DFT results

When ScTaO4 (Cmmm) ((100)-plane biaxial strain: -3%) is calculated with r2SCAN meta-GGA, the calculated energy band gap is 2.67 eV.
When Ga2Al2AsSb3 (Pm) is calculated with r2SCAN meta-GGA, the average volume per atom is 27.5 Å^3/atom.
We ran DFT (PBEsol) on KAg2PS4 (I-42m) (+3% biaxial strain in the (100) plane) (remark: without LO-TO splitting) and found that its highest-frequency Γ mode without LO–TO splitting is 510 cm⁻¹.
We ran DFT (PBEsol) on ordered Mg0.4Zn0.6O (I-4m2) (under uniaxial strain of +0.75% in the [001] direction) (remark: doubtful: the differences between the cells may be largely numerical noise or rounding) and found that its CBM effective mass is 0.24 m_0.